Calculated properties

Compound  Space group  System  Theory  Remark  Result
(100) BaMo(BO3)2 surface  P-1, triclinic  terminated by half a layer of O, with B, O, half a layer of O and BaMo beneath, from the bulk band edges  r2SCAN+U  -  E_vac − E_CBM 4.5 eV
TiMo5Si2  P-4m2  (100) surface, ending in half a plane of Mo over TiMoSi  DFT (r2SCAN)  -  work function 4.1 eV
(110) NaPb3 surface  Pm-3m, cubic  terminated by half a layer of Pb, with NaPb beneath  DFT (r2SCAN)  -  mean of the two principal surface stresses (tension positive) 0.4 N/m
AgCuZnSiTe4  I-4, tetragonal  Zn monovacancy, under the most favorable growth conditions for the defect  r2SCAN+rVV10 with HSE06 band edges  further charges may be stable  E_form (EF at midgap) 0.19 eV
diamond (carbon)  -  complex of a substitutional P atom and a H interstitial defect  DFT (r2SCAN)  -  E(+/0) - E_VBM 1.22 eV
CsLiBaP2O7  P21/c  (001) surface, ending in Cs over O  DFT (r2SCAN)  -  specific surface energy 0.3 J m⁻²
alumina  R-3c, rhombohedral  Zr interstitial migration, corundum, q = +4  hybrid DFT (HSE06)  2 of the search's elastic bands or relaxations gave no result, which could hide a lower path  migration barrier for 3D diffusion 4.19 eV
C8H8CuN6O4  P2_1/c, monoclinic  -  r2SCAN+rVV10  -  monolayer total magnetic moment 1 μB per formula unit; overall nucleus-to-nucleus thickness of the 2D sheet 11.43 angstrom; interlayer distance in the bulk crystal 11.14 angstrom; shortest interlayer contact 2.51 angstrom